Q: What does r2SCAN+rVV10 give for Na4Ag3Cl7 (I4/mmm)?
A: The volume is 21.2 Å³/atom.

Task: estimate the r2SCAN+rVV10 result for CuNbN2 (R-3m, No. 166).
Answer: density 6.23 g/cm³, energy above competing phases 149 meV/atom and cohesive energy 5.74 eV/atom